Simulation summary

Formula; Symmetry; Theory; Result
Bi2OTe2; P4/nmm, #129; HSE06+D3; calculated band gap 0.84 eV
Sc2ZrN3; Immm, #71; r²SCAN+rVV10; mean atomic volume 11.5 A^3/atom